manganese(II) oxide [Cm, monoclinic], at 4 GPa by N12 → largest spin moment on one atom 4.033 μB [measured: MnO (rock-salt, Fm-3m) at ambient pressure: ordered moment 4.7 μB (for Mn)]
Sc3Ru2Pt [P4/mmm] by PBEsol+DMFT → calculated band gap 0.0 eV
CrRbSe2 [R-3m, rhombohedral] by LDA → volume 23 Å³/atom
CoV2 [I4/mcm, tetragonal] by rMS-RPBEl → density of states within about 0.2 eV of the Fermi level 1.123 states/eV per atom
niobium [Im-3m, cubic], +3.6% shear deformation between [110] and [001] by HSE → density of states within about 0.2 eV of the Fermi level 1.254 states/eV per atom, mean Fermi velocity 6.658 10⁵ m/s
C6H17BiN2O5 [P-1, triclinic] by rVV10 → lowest optical phonon at the zone centre (negative if imaginary) 29.56 cm⁻¹
SnPb3Se4 [C2/m, monoclinic], at 2 GPa by GFN1-xTB (tight binding) → volume 24 Å³/atom
Cu2Ag2Co [I4/mmm, tetragonal], (001) biaxial strain, ε = +2% by GGA-PBEsol → magnetic moment 0.3 μB/atom
PbNb7 [I4/mmm, tetragonal] by GFN1-xTB (tight binding) → volume 20 Å³/atom
Bi2Sr2O7 [C2/m, monoclinic] by GGA-PBEsol → median energy of the optical transitions 5.027 eV
TlMoOF2 [P4/mmm, tetragonal] by GGA-PBEsol (remark: doubtful) → formation energy -1.6 eV/atom
Al4Cu2PtCo [P4mm, tetragonal] by r²SCAN (remark: doubtful: it relaxed to a cell whose proportions differ from the given one's by over 8%; without LO-TO splitting) → highest zone-center phonon 410 cm-1
Zr4ZnC2Bi [P-6m2] by MACE-MPA-0 (machine-learned potential) (remark: without LO-TO splitting) → highest zone-center phonon 437 cm-1
ε-nickel nitride by optB88-vdW → density of states within about 0.2 eV of the Fermi level 0.604 states/eV per atom
neptunium monophosphide [P6_3/mmc, hexagonal] by r2SCAN-L (remark: doubtful: it relaxed to a cell whose proportions differ from the given one's by over 8%) → magnetic moment 2.0 μB/atom
ZnCd3Mg2O6 [P2/m, monoclinic], uniaxially strained by -1.5% along [010] by GGA-PBEsol (remark: doubtful: the gap is so narrow that the bands may be inverted) → electron effective mass 0.18 m_e
Ni3Cu2Ga [Cmmm] by GGA-PBEsol → density of states within about 0.2 eV of the Fermi level 0.562 states/eV per atom
Zn2Hg3Te5 [Cm, monoclinic] by AM05 → formation energy -0.2 eV/atom
CoCrS2Br2, sheet, +1% uniaxial strain along a shortest lattice vector by GGA-PBEsol → magnetic moment 0.5 μB/atom
CuCo2Mo [I4/mmm, tetragonal] by HSE → density of states within about 0.2 eV of the Fermi level 0.420 states/eV per atom, mean Fermi velocity 5.183 10⁵ m/s
Mn2P2O7 [P21/c] by HSE → calculated band gap 4.7 eV
Li2MnGeSe4 [I-42m] by r²SCAN → formation energy -0.9 eV/atom
CuHgBeSe3 [Imm2, orthorhombic] by r²SCAN → formation energy -0.4 eV/atom
NbMo [Pm-3m], -1% uniaxial strain along [110] by GGA-PBEsol → volume 16 Å³/atom
BiAgSr2 [P4/mmm, tetragonal], ordered P4/mmm structure with 67% unlike-atom pairs by GGA-PBEsol → density of states within about 0.4 eV of the Fermi level 0.346 states/eV per atom, energy relative to the Fm-3m order 58.39 meV/atom
MgHg2SSe2 [P-3m1, trigonal], cell parameters taken from Cd2MgSSe2 by GGA-PBEsol → density of states within about 0.2 eV of the Fermi level 0.398 states/eV per atom
Mn3CdSe2Te2 [R3m, rhombohedral], at 2 GPa by GGA-PBEsol (remark: not the ground state) → lattice constant a 4.232 Å, lattice constant c 41.65 Å, density 5.324 g/cm³, mean distance to the nearest neighbour 2.549 Å, shortest distance from Se to its first shell of neighbours 2.464 Å, longest distance from Se to its first shell of neighbours 2.605 Å
Li3AsO4 [P-43n], +1.5% biaxial strain in the (001) plane by HSE → density 3.166 g/cm³, mean distance to the nearest neighbour 1.830 Å, shortest distance from As to its first shell of neighbours 1.698 Å, longest distance from As to its first shell of neighbours 1.698 Å, strain normal to the (001) plane -0.774 % [measured: unstrained Li3AsO4 (orthorhombic, Pnma): density 3.07 g/cm³]
LuY2La3O9 [P3m1, trigonal], (10-10) in-plane biaxial strain of -2.25%, no out-of-plane cell relaxation by SG4 → calculated band gap 3.3 eV
C6H16Al2Cl4N2 [P-1, triclinic] by r2SCAN+D3(BJ) → hole mass (harmonic mean over directions) 2.953 m_e
GaInTe2 [I222, orthorhombic], at 0.5 GPa by HSE → calculated band gap 0.4 eV
CrRbS2O8 [P-3, trigonal] by GGA-PBEsol (remark: doubtful) → hole mass (harmonic mean over directions) 8.811 m_e